K3AuGe4 (potassium gold germanide) [Pmmn] by r2SCAN meta-GGA => magnetization M 0.00 μB/atom
Cd5OS4 [I-4] by r2SCAN+D4 => magnetization M 0.00 μB/atom
In7CrV8O32 (indium chromium vanadium oxide) [C2/m] by r2SCAN meta-GGA (remark: the magnetic order is undecided) => magnetization M 0.06 μB/atom
Mn5Ge3 (manganese germanide) [P6_3/mcm] by r2SCAN+rVV10 => magnetization M 1.89 μB/atom [lab value: saturation moment per atom 1.56 μB (D8_8, 0 K)]
Ho3RhO6 [R-3] by r2SCAN meta-GGA (remark: 4f moments left out) => magnetization M 0.00 μB/atom
LiMnFeO4 (lithium manganese iron oxide) [Imma] by r2SCAN+U => magnetization M 0.29 μB/atom
Zr-Cu-Zn compound Zr6Cu7Zn16 [Fm-3m] by DFT (PBEsol) => magnetization M 0.00 μB/atom
BiAuCl6 (bismuth gold chloride) [P-1] by r2SCAN+rVV10 => magnetization M 0.00 μB/atom
beta-RhBi2 by r2SCAN+rVV10 => magnetization M 0.00 μB/atom
RaTaSe3 [P63/mmc] by r2SCAN+rVV10 => magnetization M 0.00 μB/atom
Mn2TiSe6 (manganese titanium selenide) [P-3m1] by r2SCAN+rVV10 (remark: the magnetic order is undecided) => magnetization M 0.67 μB/atom
Pd2Au [C2/c] by r2SCAN meta-GGA (remark: the magnetic order is undecided) => magnetization M 0.11 μB/atom